Computed values

Q: What does r²SCAN give for hexagonal TaSi₂ [P6₂22, No. 180] (C40 structure, uniaxial tension along [0001], all other stress components relaxed)?
A: The true tensile stress (at 15% tensile strain) is 35.9 GPa.

Task: estimate the LAK ΔSCF on r2SCAN geometries result for an In atom (with a share of the trapped electrons; neighbours O at 2.07, 2.16 and 2.23 Å; nearest metal Ga at 2.64 Å; 1.25 Å from the defect) at an O vacancy (charge 0; the missing O was bonded to 1 In, 1 Ga and 1 Zn; nearest metals In at 1.3 Å, Ga at 1.7 Å, Zn at 3.2 Å, In at 3.4 Å and Zn at 3.5 Å) in amorphous indium gallium zinc oxide with an atomic ratio of In:Ga:Zn = 1:2:1 (remark: not checked against measurements; a learned potential made the glass; includes a lasting rearrangement of the glass).
Answer: core-level In 3d binding-energy shift (relative to its element's mean in the defect-free film) 0.23 eV

Task: estimate the r2SCAN ΔSCF on r2SCAN+rVV10 geometries result for an F atom (bonded to Al of the surface; one of 2 alike) of reacted F2 (split into 2 × F (on Al)) on bare Al(111) (coverage 0.91 per nm²) (remark: not checked against measurements; other products may be lower).
Answer: core-level F 1s binding-energy shift (relative to F bonded to F in gaseous F2, after adding the adsorbate-free surface's work function) -8.89 eV, initial-state part of the F 1s shift (relative to F bonded to F in gaseous F2, after adding the adsorbate-free surface's work function) -5.08 eV and final-state (screening) part of the F 1s shift (relative to F bonded to F in gaseous F2, after adding the adsorbate-free surface's work function) -3.81 eV

Task: estimate the PBE0-D3(BJ)/SMD//B3LYP-D4 result for the aqueous-phase hydrolysis of the Si-Ge linkage by water in the Si(GeH₃)(OH)₂-GeH₃ cluster representing SiGe (in neat water with 6 additional explicit waters, associative route) (remark: this method missed its lab check; in ωB97M-V/SMD it lies below a neighboring minimum, so is no barrier from that side).
Answer: Gibbs energy of the third transition state relative to the separated reactants (H transfer, 25 °C) 31.4 kJ/mol

Task: estimate the optB88-vdW//rev-vdW-DF2 result for Al(CH₃)₃ adsorbed on the (110) face of molybdenum with an existing adlayer of 2.3 acac/nm² (1.75 nm² cell, acac: acetylacetonate) (remark: the same calculation in rev-vdW-DF2 missed its lab check on clean surfaces; an adsorbed state may be short-lived; the layer has a lower arrangement that the search missed; the clean surface's cell may differ in width).
Answer: change in adsorption energy from the clean surface (positive if weaker) 0.84 eV

Task: estimate the harmonic transition-state theory on r2SCAN+rVV10//rev-vdW-DF2 result for N₂H₄* → 2 NH₂* on F-precovered Rh(111) (11.9 F/nm²) (A = 1.01 nm²) (remark: the same calculation in rev-vdW-DF2 missed its lab check on clean surfaces' barriers; the layer rearranges into a higher form than its reference, and a lower one may exist; the slab's lower magnetic state isn't used).
Answer: log10 of the backward rate constant in s⁻¹ (300 °C, per site at unit coverages) -2.0

Q: What does LAK on r2SCAN geometries give for an O atom (bonded to 2 In and 1 Zn; 3.89 Å from the defect) at an O vacancy (charge +2; the missing O was bonded to 1 In, 1 Ga and 1 Zn; nearest metals Ga at 1.8 Å, Zn at 2.1 Å, In at 2.4 Å, Zn at 3.3 Å and In at 3.4 Å) in amorphous In-Ga-Zn oxide (In:Ga:Zn = 5:1:3) (remark: such values missed their lab check; a learned potential made the glass)?
A: The quadrupole coupling C_Q of ¹⁷O is 3.08 MHz.

Q: What does HSE give for Cd on Ga's site next to Mg on Ga's site in wurtzite GaN [P63mc] (net spin 2 μB at charge 0 and 1 μB at charge -1) (remark: such values missed their lab check)?
A: The effective phonon energy (charge 0, along the 0/-1 configuration coordinate) is 28 meV, the relaxation energy (charge -1, from the geometry of charge 0) is 0.37 eV, the Huang Rhys factor (charge -1, from the geometry of charge 0) is 8.0, the effective phonon energy (charge -1, along the 0/-1 configuration coordinate) is 36 meV and the emission width at 0 K (electron capture at charge 0) is 0.36 eV.

Task: estimate the r2SCAN+rVV10//rev-vdW-DF2 result for the surface reaction Al(CH₃)I₂* → AlI₂* + CH₃* on η2 CuAl(001) (Al/Cu termination, b < c < a setting) (remark: this method puts whole depositions too far uphill).
Answer: reaction energy (each species adsorbed separately) 0.24 eV

Task: estimate the HSE result for a Ga vacancy near the interface of a SiO₂ layer on a GaN(1-100) substrate (3.4 Å into the GaN from interface 2, site bonded to 4 N) (remark: one site in one model; the defect moves or rebonds away from this site).
Answer: net spin moment (charge state +4) 1 μB, shortest distance across the vacancy, N-N (charge state +4) 1.10 Å and largest Hirshfeld spin of one atom, on N (charge state +4) 0.75 μB

Q: What does rev-vdW-DF2 give for interstitial H in the subsurface of Ni/Si-terminated NiSi(010) (lattice axes b < a < c, H coverage 10.4 nm⁻² (6 atoms per cell), most weakly bound adatom in its most stable site between 2.15 and 4.3 Å deep, other adatoms remaining on the surface) (remark: this method missed its lab check on pure metals)?
A: The energy relative to H on the surface is 1.02 eV.

Task: estimate the r2SCAN+rVV10 result for the reaction Zn(CH3)2(g) → ZnCH3* + CH3* (dissociative adsorption; ZnCH3 goes to the P atom and CH3 to the In atom) at two bonded surface atoms (bare In and bare P) on clean InP(111)A-(2×2) surface (surface supercell of 1.80 nm²).
Answer: zero-point correction to the activation barrier (from the adsorbed state) 0.00 eV, zero-point correction to the transition-state energy (relative to the separated reactants) 0.02 eV, zero-point correction to the adsorption energy before reaction 0.03 eV and zero-point correction to the reaction energy (from the separated reactants to the product) 0.04 eV